{"compound": "hexagonal HfNbNi6", "space_group": "P-6m2", "method": "MACE-MPA-0 (machine-learned potential)", "compression modulus [GPa]": 205}